crystal & symmetry & system & method & remark & substitution energy E_sub [eV] \\
\hline
Na5PuO6 & C2/m & P substituting for O (site 1 of 2), 1 in 18 & r2SCAN meta-GGA & doubtful: it includes the strain energy of another functional's geometry & 6.11 \\